Within B3LYP-D4/C-PCM with no outer waters, [Cd(C$_4$H$_4$O$_6$)(H$_2$O)$_5$](aq) (capped trigonal prismatic, singlet, ligand bound by 1 alcohol OH and 1 carboxyl O, protonated at alcohol O and coordinated alcohol O; ligand, in any protonation state: L-tartrate) is found to have a Cd–O(carboxyl) distance of 2.354 Å, a bond length from Cd to the ligand's alcohol OH of 2.400 Å, a shortest Cd–O(water) distance of 2.361 Å and a length of the longest cadmium–water bond of 2.423 Å.